crystal & space group & functional & K0 [GPa] \\
\hline
LiIn₂BiSe₂ & I4̄m2 & PET-OMAD-S (machine-learned potential) & 32 \\